Calculated properties

1. HgGaSSe in R3m: optB88-vdW N(E) within ~0.2 eV of EF 0.571 states/eV per atom
2. ScNb2Si in P4/mmm, on the lattice of ScNb2Al: DFT-PBEsol N(E) within ~0.2 eV of EF 0.857 states/eV per atom, Drude ħω_p (rms average over x, y and z) 4.450 eV, intraband plasma energy for polarisation parallel to the basal plane 4.790 eV, c-axis unscreened plasma energy 3.675 eV, direction-averaged ρλ 10.46 10⁻¹⁶ Ω m², in-plane ρλ product 9.189 10⁻¹⁶ Ω m²
3. Rh2CuTi3 in Cmmm, on the lattice of Rh2CuAl3: r2SCAN+rVV10 N(E) within ~0.2 eV of EF 0.699 states/eV per atom
4. BaAu in P63/mmc: DFT-HSE06 N(E) within ~0.2 eV of EF 0.495 states/eV per atom, mean magnitude of the group velocity on the Fermi surface 4.942 10⁵ m/s, shear modulus (VRH average) 14.13 GPa, modulus of elasticity (Hill average) 37.03 GPa, elastic constant C11 48.78 GPa, elastic constant C12 26.20 GPa
5. Cd3Pt4In in I4/mmm: optB86b-vdW N(E) within ~0.2 eV of EF 0.263 states/eV per atom
6. SrCaPt2Cd in Imm2: WC N(E) within ~0.2 eV of EF 0.432 states/eV per atom
7. AuPt2Zn in P4/mmm: revTPSS N(E) within ~0.2 eV of EF 0.735 states/eV per atom, mean magnitude of the group velocity on the Fermi surface 4.269 10⁵ m/s
8. ZrNb3C4 in Pm-3m: DFT-PBEsol N(E) within ~0.2 eV of EF 0.324 states/eV per atom
9. Mo3B2 in P4/mbm: AM05 N(E) within ~0.2 eV of EF 0.482 states/eV per atom
10. Ti4SiC2S in P-6m2: rSCAN N(E) within ~0.2 eV of EF 0.362 states/eV per atom
11. Ti2Mo2CN in Imm2: DFT-r2SCAN N(E) within ~0.2 eV of EF 0.700 states/eV per atom, Drude ħω_p (rms average over x, y and z) 4.139 eV, direction-averaged ρλ 10.18 10⁻¹⁶ Ω m²
12. MoRh5 in P-62m, on the lattice of MoPd5: DFT-PBEsol N(E) within ~0.2 eV of EF 1.200 states/eV per atom, Drude ħω_p (rms average over x, y and z) 5.036 eV, intraband plasma energy for polarisation parallel to the basal plane 4.429 eV, c-axis unscreened plasma energy 6.071 eV, direction-averaged ρλ 7.766 10⁻¹⁶ Ω m², in-plane ρλ product 10.67 10⁻¹⁶ Ω m²
13. Nb5Cu in Cmmm: SG4 N(E) within ~0.2 eV of EF 1.056 states/eV per atom
14. ThSi2-type yttrium disilicide in I41/amd: WC N(E) within ~0.2 eV of EF 0.399 states/eV per atom
15. Si3C in C2/m: DFT-HSE06 N(E) within ~0.2 eV of EF 0.122 states/eV per atom
16. RuCo2Si3 in P4/mmm: WC N(E) within ~0.2 eV of EF 0.517 states/eV per atom
17. Ba2NiCuAs2 in P-6m2: r2SCAN+rVV10 N(E) within ~0.2 eV of EF 0.512 states/eV per atom
18. Sr2RuGa in R3m, +1.5% biaxial strain in the (0001) plane, other dimensions held: WC+SOC N(E) within ~0.2 eV of EF 0.834 states/eV per atom, mean magnitude of the group velocity on the Fermi surface 3.498 10⁵ m/s
19. GeSiC in P3m1, -2% uniaxial strain along [0001]: DFT (LDA) N(E) within ~0.2 eV of EF 0.183 states/eV per atom
20. Sc2GeSi2 in P4/mbm: DFT-HSE06 (remark: doubtful) N(E) within ~0.2 eV of EF 0.317 states/eV per atom
21. Ge2SiC in P-4m2, +2.25% uniaxial strain along [110], other dimensions held: DFT-r2SCAN N(E) within ~0.2 eV of EF 0.040 states/eV per atom, E_strain 4.852 meV atom⁻¹, applied uniaxial stress (σ > 0 for tension) 4.269 GPa
22. Sc2Te3 in C2/c, at 2 GPa: BEEF-vdW N(E) within ~0.2 eV of EF 0.050 states/eV per atom
23. Sr4IrAu in P4/mmm: DFT (LDA) N(E) within ~0.2 eV of EF 0.186 states/eV per atom
24. CaFeMnP2 in I-4m2: r2SCAN+SOC N(E) within ~0.2 eV of EF 0.835 states/eV per atom
25. Zr3FeO in Pm-3m: DFT (LDA) (remark: not the ground state) N(E) within ~0.2 eV of EF 1.122 states/eV per atom, spin polarization P close to the Fermi level -27.25 %, maximum site-projected spin moment 2.465 μB
26. Ti3ZnAl3Si2 in P-62m, on the lattice of Sc3ZnAl3Si2: PBEsol+SOC N(E) within ~0.2 eV of EF 0.788 states/eV per atom, maximum site-projected spin moment 0.120 μB, maximum absolute m_orb over all atomic sites 0.001 μB
27. Ti2RhPtGa2 in P-6m2, +0.8% biaxial strain in the (0001) plane: DFT-HSE06 N(E) within ~0.2 eV of EF 0.355 states/eV per atom, E_strain 1.841 meV atom⁻¹, average of the two in-plane principal stresses (tension taken as positive) 2.886 GPa
28. ZrPt5Sb in P4/mmm: rev-vdW-DF2 N(E) within ~0.2 eV of EF 0.518 states/eV per atom
29. ScNiCoIn in F-43m, on the lattice of ScIrCoIn: DFT (LDA) N(E) within ~0.2 eV of EF 0.867 states/eV per atom, mean magnitude of the group velocity on the Fermi surface 3.231 10⁵ m/s, spin polarization P close to the Fermi level -3.46 %, maximum site-projected spin moment 0.257 μB
30. SnVS3Se in P3m1, on the lattice of SnTaS3Se: DFT-HSE06 N(E) within ~0.2 eV of EF 0.059 states/eV per atom, spin polarization P close to the Fermi level 20.71 %, maximum site-projected spin moment 1.185 μB
31. Cu3In in I4/mmm: HSE12 N(E) within ~0.2 eV of EF 0.212 states/eV per atom, mean magnitude of the group velocity on the Fermi surface 15.97 10⁵ m/s
32. LaHfNi2Ge2 in P-3m1, on the lattice of LaTiNi2Ge2: DFT (LDA) N(E) within ~0.2 eV of EF 0.539 states/eV per atom